With r2SCAN+rVV10, we obtain for the etch step (*Si)2SiI2 + HI(g) → (*Si)SiI3 + *SiH (HI breaking the Si-Si back bond; once the site has reacted with 1 HI) on Si(100)-(2×1), with one H on each dimer atom (1.18 nm² cell) a Si-I distance at the transition state (a bond that the reaction forms) of 3.55 Å, a Si-H distance at the transition state (a bond that the reaction forms) of 1.80 Å, a I-H distance at the transition state (a bond that the reaction breaks) of 2.40 Å, a Si-Si distance at the transition state (a bond that the reaction breaks) of 2.91 Å and a lower bound on the transition state's imaginary frequency of 319 cm-1.